Calculations on C on O's site near the interface of amorphous SiO2 on amorphous InGaZnO4 (2.5 Å into the amorphous InGaZnO4 from interface 2) with HSE06 (remark: one site in one model; one charge is only metastable; the glass itself may hold the carrier; includes a wider rearrangement of the stack; an unsure charge correction; this method missed its lab check) yield a thermodynamic charge-state transition energy (+6/+5) measured from the valence band top of amorphous InGaZnO₄ of 3.58 eV.

With HSE06, we obtain for nitrogen on the oxygen site with added hydrogen near the interface of a-Al₂O₃ on a-InGaZnO₄ (6.6 Å into the amorphous InGaZnO4 from interface 2) (remark: one site in one model; one charge is only metastable; the glass itself may hold the carrier; includes a wider rearrangement of the stack; its depth differs with its charge; this method missed its lab check) a thermodynamic charge-state transition energy (+2/+1) measured from the valence band top of amorphous InGaZnO₄ of 2.68 eV.